With r²SCAN, we obtain for cubic Pd5Cu5B2 (F-43m) a Drude plasma energy ħΩ_p of 3.08 eV, an RMS Fermi velocity of 4.00 ×10⁵ m/s and a ρ·λ of 22.9 ×10⁻¹⁶ Ω m².
Calculations on rhombohedral Ca3BiRu4O14 (R-3m) with r²SCAN yield an average Bader charge of Ca of 1.61 e, an average Bader charge of Bi of 2.15 e, an average Bader charge of Ru of 2.06 e and an average Bader charge of O of -1.09 e.
Calculations on orthorhombic Ti8CrGa2 (Immm) with r²SCAN yield a shear modulus of 58.2 GPa, a modulus of elasticity in tension of 147 GPa, a Poisson's ratio of 0.27, a D_calc of 5.29 g/cm³, a bulk modulus B of 103 GPa and an A_U of 0.20.
With r²SCAN, we obtain for tetragonal Ba2CuPuO6 (I4/m) a hole effective mass in the ab plane of 11 m0.
Calculations on rhombohedral Sr2Ca(AsO4)2 (R-3m) with r²SCAN yield a hydrostatic pressure coefficient of the energy gap of 64.7 meV/GPa, a computed change in band gap per unit volumetric strain of -6.13 eV, a computed hydrostatic deformation potential of the lowest direct gap (dE/d ln V) of -5.17 eV and a bulk modulus B of 94.7 GPa.
With r²SCAN, we obtain for orthorhombic IrPtZn6 (Fmmm) an imaginary part of the interband dielectric function at 3 eV of 12 and an imaginary part of the interband dielectric function at 5 eV of 9.4.
Calculations on tetragonal FePd6Ga (P4/mmm) with r²SCAN yield a shear modulus of 52.3 GPa, a modulus of elasticity in tension of 143 GPa, a Poisson's ratio of 0.37, a D_calc of 10.9 g/cm³, a bulk modulus B of 180 GPa and an A_U of 1.3.
Calculations on monoclinic Ca4SbBr5 (C2/m) with r2SCAN+rVV10 yield an avg. Bader vol. (Ca) of 14.5 Å3, an avg. Bader vol. (Sb) of 48.2 Å3 and an avg. Bader vol. (Br) of 42.7 Å3.
Calculations on monoclinic K2ZnBr3Cl (P21/m) with r2SCAN+rVV10 shifted to the HSE06 gap yield a static refractive index n(0) of 1.70, an optical dielectric constant of 2.90, a refractive index n (λ = 589 nm) of 1.73, a long-wavelength Δn of 0.012, a birefringence at a wavelength of 589 nm of 0.013 and an Abbe number V_d of 37.
Calculations on tetragonal Fr2MoF6 (I4/mmm) with r2SCAN+U yield a formation energy per atom of -2.96 eV/atom.
With HSE06, we obtain for monoclinic K2PuSbTe4 (P2/m) a computed minimum direct band gap of 1.64 eV.
Calculations on tetragonal Rh2Pt6Sn (P42/mnm) with r²SCAN yield a density of states at the Fermi energy including spin-orbit interaction of 1.05 per eV per atom.
With r²SCAN, we obtain for cubic TaWO6 (Fm-3m) a density of states at the Fermi energy including spin-orbit interaction of 0.32 per eV per atom and a spin-orbit-corrected cohesive energy E_coh of 6.36 eV/atom.
Calculations on tetragonal Hf2PtAg3 (P4mm) with r²SCAN yield a computed band gap with SOC of 0.00 eV.
Calculations on orthorhombic RbYMgTe3 (Cmcm) with r2SCAN+rVV10 yield an average Bader charge of Rb of 0.81 e, an average Bader charge of Y of 1.88 e, an average Bader charge of Mg of 1.60 e and an average Bader charge of Te of -1.43 e.
With r²SCAN, we obtain for ThMo2Si2C (P4/mmm) a V_zz at the Th nucleus of -41.4 ×10²¹ V/m², an asymmetry parameter of the electric field gradient at Th of 0.00, an absolute value of the nuclear quadrupole coupling constant of thorium of 3114 MHz, a highest-frequency Th NQR line of 934 MHz, a V_zz at the Mo nucleus of 14.3 ×10²¹ V/m² and an asymmetry parameter of the electric field gradient at Mo of 0.86.